Calculated properties

1. Ti₂S (P6₃/mmc, no. 194): hybrid DFT (HSE06) theoretical E_gap 0.00 eV; vs experimental value: Ti2S (Pnnm): band gap = 0 eV (metallic, no gap)
2. AgFrO₂ (Cmcm, no. 63): M06-SX theoretical E_gap 3.27 eV
3. ScYN₂ (P3m1, no. 156): TM (remark: doubtful: the gap is so narrow that the bands may be crossed or inverted) theoretical E_gap 0.05 eV
4. HgCu₂GeTe₂SSe (Cm, no. 8), +1.2% uniaxial strain along [001]: DFT (PBEsol) theoretical E_gap 0.00 eV
5. ZnNiAuLa (R3m, no. 160): PBEsol+DMFT theoretical E_gap 0.00 eV
6. La₃MgO (Pm3̄m, no. 221): LAK theoretical E_gap 0.00 eV
7. FeMn₂Ta₃ (P4/mmm, no. 123): hybrid DFT (HSE06) (remark: doubtful: the cell isn't fully relaxed) theoretical E_gap 0.00 eV
8. Pt₂Mn₃ (P4/mmm, no. 123), +2% uniaxial strain along [100], other dimensions held: DFT (PBEsol) (remark: not the ground state; doubtful) theoretical E_gap 0.00 eV
9. GaMgSrGe₂ (I4̄m2, no. 119): OFR2 theoretical E_gap 0.00 eV
10. Pt2AgCu5 (I4/mmm): DFT (PBEsol) theoretical E_gap 0.00 eV
11. MgLiCuSnS4 (I-4), +2% biaxial strain in the (001) plane: hybrid DFT (HSE06) theoretical E_gap 2.19 eV
12. cristobalite-type boron arsenate, -1.2% biaxial strain in the (110) plane: evGW0@r2SCAN theoretical E_gap 8.38 eV
13. Cs2SrZn2Se3S (Cm): DFT (PBEsol) theoretical E_gap 1.80 eV
14. Cu₃Rh (I4/mmm, no. 139): hybrid DFT (HSE06) theoretical E_gap 0.00 eV
15. Sn₂GeSi (Pmm2, no. 25), +0.75% biaxial strain in the (001) plane: DFT (LDA) theoretical E_gap 0.00 eV
16. AuRb₂Cl (Cmcm, no. 63): hybrid DFT (HSE06) theoretical E_gap 0.76 eV
17. ZnRh₂Mo (Pmmm, no. 47): hybrid DFT (HSE06) theoretical E_gap 0.00 eV
18. MgAgCaSi₂ (I4̄m2, no. 119): HISS theoretical E_gap 0.00 eV
19. Al₄Ga₃InLa₂ (Amm2, no. 38), +1.6% uniaxial strain along [001]: hybrid DFT (HSE06) theoretical E_gap 0.00 eV
20. Zn₅S₂SeTe₂ (Cm, no. 8), -2% biaxial strain in the (001) plane: GW (G0W0@r2SCAN) theoretical E_gap 2.24 eV
21. InCuZrHf (I4/mmm, no. 139), at 15 GPa: hybrid DFT (HSE06) theoretical E_gap 0.00 eV
22. AgCuB₂O₄ (C2, no. 5): HSE06+D3 theoretical E_gap 3.47 eV
23. HgCuAgSiTe₄ (I4̄, no. 82): hybrid DFT (HSE06) theoretical E_gap 0.72 eV
24. FrAgCu2Se2 (C2/m): hybrid DFT (HSE06) theoretical E_gap 2.72 eV